[PBEsol] α-cristobalite SiO₂(101) surface with 4.9 single silanol groups per nm², band of the O-H stretch of hydrogen-bonded OH bonded to Si (one mode per cell) at the reacting site after the step O-H* + Hf(NEt2)4 → O-Hf(NEt2)3* + HNEt2, cell covering 1.6 square nanometres (remark: not checked against measurements; the product may have lower forms): IR band intensity per simulation cell (electric field along the surface normal) = 830 km/mol
[r2SCAN+rVV10] Ge(100)-(2×1)-H phase with all dimers doubly occupied as H–Ge–Ge–H, band of the antisymmetric N-C stretch of CH3 bonded to N (one mode per cell) at the reacting site after the step Ge-H* + SiMe3(NMe2) → Ge-NMe2* + SiHMe3, cell covering 1.3 square nanometres (remark: not checked against measurements; the product may have lower forms): IR band intensity per simulation cell (electric field along the surface normal) = 2.8 km/mol
[PBEsol] Si(100)-(2×1)-H phase with all dimers doubly occupied as H–Si–Si–H, band of the Mo-Cl stretch of Cl bonded to Mo (mixed with the skeletal bend at Mo bonded to Cl, two O and Si; one mode per cell) at the reacting site after the step Si-H* + MoO2Cl2 → Si-MoO2Cl* + HCl, cell covering 1.2 square nanometres (remark: not checked against measurements; another conformer than in r2SCAN+rVV10; the product may have lower forms): IR band intensity per simulation cell (electric field along the surface normal) = 19 km/mol
[PBEsol] amorphous InGaZnO₄ with 6.9 OH/nm², band of the antisymmetric deformation of SiH3 bonded to O (one mode per cell) at the reacting site before the step O-H* + O-SiH3* → (O)2SiH2* + H2 (earlier: SiH3(NiPr2) binds at O-H and loses NiPr2 as HNiPr2), cell covering 1.2 square nanometres (remark: not checked against measurements; one small patch, and a learned potential made the glass; rough, from few k-points): infrared intensity per cell, sum of the two in-plane polarizations = 160 km/mol
[PBEsol] β-Si₃N₄(0001) with surface densities of 6.0 nm⁻² for OH and 6.0 nm⁻² for NH, band of the bend of NH bonded to two Si (mixed with the antisymmetric Si-N stretch of NH bonded to two Si; 2 modes per cell) at the reacting site after the step O-H* + HfCl4 → O-HfCl3* + HCl, cell covering 1.5 square nanometres (remark: not checked against measurements; the product may have lower forms): IR band intensity per simulation cell (electric field along the surface normal) = 23 km/mol
[r2SCAN+rVV10] O/Mo(110) (2×1), 0.5 ML in threefold hollow sites, band of the symmetric N-H stretch of weakly hydrogen-bonded NH2 bonded to two Mo (one mode per cell) at the reacting site after the step NH3 → NH2* + H* (NH3 dissociates at a bond to H), cell covering 1.1 square nanometres (remark: not checked against measurements; the product may have lower forms): IR band intensity per simulation cell (electric field along the surface normal) = 6.8 km/mol
[PBEsol] hydroxylated (1̄11) face of monoclinic-phase HfO₂ with singly coordinated OH at 2.3 nm⁻² and bridging OH at 2.3 nm⁻², band of the Hf-O stretch of OH bonded to Hf (mixed with the torsion of OH bonded to Hf; one mode per cell) at the reacting site before the step O-H* + InMe3 → O-InMe2* + CH4, cell covering 1.3 square nanometres (remark: not checked against measurements; rough, from few k-points): infrared intensity per cell, sum of the two in-plane polarizations = 26 km/mol
[PBEsol] hydroxylated α-Al2O3(0001), with 15.3 bridging OH per nm², band of the Al-O stretch of OH bonded to two Al and Hf (mixed with the C-C stretch of CH3 bonded to C; one mode per cell) at the reacting site after the step O-H* + Hf(MeCp)2Me(OMe) → O-Hf(MeCp)2(OMe)* + CH4, 1.4 nm² cell (remark: not checked against measurements; the product may have lower forms): IR band intensity per simulation cell (electric field along the surface normal) = 5.9 km/mol
[PBEsol] H/Si₀.₅Ge₀.₅(100)-(2×1) with two H per dimer (one on each atom), band of the rock of CH3 bonded to N (mixed with the rock of CH3 bonded to C; the lower in wavenumber of 2 such; 6 modes per cell) at the reacting site after the step Si-H* + Hf(NEtMe)4 → Si-Hf(NEtMe)3* + HNEtMe, cell covering 1.2 square nanometres (remark: not checked against measurements; one random arrangement of the alloy; the product may have lower forms): IR band intensity per simulation cell (electric field along the surface normal) = 7.4 km/mol
[r2SCAN+rVV10] bare GaN(101̄0), band of the antisymmetric Ga-N stretch of N bonded to three Ga and Mo (the 3rd highest in wavenumber of 3 such; one mode per cell) at the reacting site after the step MoO2Cl2 → MoO2Cl* + Cl*, cell covering 1.0 square nanometres (remark: not checked against measurements; the product may have lower forms): IR band intensity per simulation cell (electric field along the surface normal) = 14 km/mol
[r2SCAN+rVV10] W(110) with no preadsorbed species, band of the antisymmetric C-H stretch of CH3 bonded to C (the lower in wavenumber of 2 such; 2 modes per cell) at the reacting site after the step Ru(dmbd)(CO)3 → Ru(dmbd)(CO)2* + CO* (dmbd = 2,3-dimethylbutadiene), cell covering 1.1 square nanometres (remark: not checked against measurements; the product may have lower forms): IR band intensity per simulation cell (electric field along the surface normal) = 9.7 km/mol
[PBEsol] hydroxylated (001)-oriented monoclinic ZrO₂ surface with 7.5 × 10¹⁴ bridging OH/cm², band of the bend of OH bonded to Mo and two Zr (the lower in wavenumber of 2 such; one mode per cell) at the reacting site after the step O-H* + MoO2Cl2 → O-MoO2Cl* + HCl, cell covering 1.1 square nanometres (remark: not checked against measurements; the product may have lower forms; less sure, as it couples to atoms that were held): IR band intensity per simulation cell (electric field along the surface normal) = 11 km/mol
[rev-vdW-DF2] pristine hexagonal La₂O₃(0001), band of the C-H stretch of CH3 bonded to N (the 3rd highest in wavenumber of 3 such; one mode per cell) at the reacting site after the step SiMe3(NMe2) → SiMe3* + NMe2*, cell covering 1.2 square nanometres (remark: not checked against measurements; the product may have lower forms): IR band intensity per simulation cell (electric field along the surface normal) = 6.9 km/mol
[r2SCAN+rVV10] Ru(0001), with a quarter layer of O in hcp hollows (2×2), band of the antisymmetric In-C stretch of CH3 bonded to In (one mode per cell) at the reacting site after the step InMe3 → InMe2* + Me*, 1.0 nm² cell (remark: not checked against measurements; the product may have lower forms): IR band intensity per simulation cell (electric field along the surface normal) = 0.1 km/mol